Simulation summary

compound, case, functional, remark, encounter complex energy relative to the infinitely separated molecule and glass [eV]
hydrogenated amorphous silicon carbide (SiC:H) with 42% H (modelled as Si40C44H60), "reaction Si-H + H2S → Si-SH + H2 of one molecule with one Si-H bond, at one 1.49 Å bond picked for a low transition state, with the attacked Si bonded to 1 H and 3 C, and the leaving H to 1 Si", r²SCAN+rVV10, not checked against measurements; the glass is a bond-switching model, -0.02
densified glassy SiO₂, "reaction Si-O + H2 → Si-H + H-O of one molecule with one Si-O bond, breaking one 1.65 Å bond, chosen for its low saddle-point energy, between an attacked Si with 4 O ligands and a leaving O linking 2 Si at an angle of 124°", rev-vdW-DF2 on r²SCAN+rVV10 geometries, not checked against measurements; the glass is a bond-switching model, 0.37
amorphous GeSe2, "reaction Ge-Se + H2O → Ge-OH + H-Se of one molecule with one Ge-Se bond, at one 2.4 Å bond picked as typical, with the attacked Ge bonded to 4 Se, and the leaving Se to 2 Ge at an angle of 101° to the bond", PBE0-D3(BJ) on r²SCAN+rVV10 geometries, not checked against measurements; a learned potential made the glass, -0.36